DFT results

PbZn2Se2Te (space group No. 71) was studied in PET-OMAD-S (machine-learned potential), where its formation energy from the elements equals -0.32 eV/atom. Within r2SCAN meta-GGA, SbGa3S4Te2 (space group No. 8) is found to have a m_h* (harmonic average over directions) of 0.718 m_e. Within HSEsol, C6H18N8O6S2 (space group P-1) (-2.4% biaxial strain in the (001) plane) is found to have a theoretical minimum direct band gap of 4.194 eV. Within r2SCAN meta-GGA, Pd5CuIn4 (space group P4/mmm) is found to have a near-Fermi-level density of states (DOS, window half-width ≈ 0.2 eV) of 0.351 states/eV per atom.